DFT results

orthorhombic Li$_{6}$BeO$_{4}$ (#50)
functional: HSE
theoretical minimum vertical gap between the valence and conduction bands: 7.20 eV

NaLaTi2O6 (R32)
functional: HSE
theoretical minimum vertical gap between the valence and conduction bands: 3.72 eV

tetragonal CsRbTe (#129)
functional: HSE
theoretical minimum vertical gap between the valence and conduction bands: 2.60 eV

triclinic YB$_{3}$O$_{6}$ (yttrium metaborate) (#1)
functional: HSE
theoretical minimum vertical gap between the valence and conduction bands: 7.13 eV

tetragonal SnF$_{2}$ (tin(II) fluoride) (#90)
functional: r²SCAN
theoretical minimum vertical gap between the valence and conduction bands: 4.00 eV

rhombohedral BaHfCl$_{6}$ (#148)
functional: HSE
theoretical minimum vertical gap between the valence and conduction bands: 5.61 eV

tetragonal KCuSn$_{4}$Te$_{5}$ (#82)
functional: HSE
theoretical minimum vertical gap between the valence and conduction bands: 0.98 eV

CaFe2O4-type BaHo$_{2}$O$_{4}$
functional: HSE
remark: 4f levels left out
theoretical minimum vertical gap between the valence and conduction bands: 4.77 eV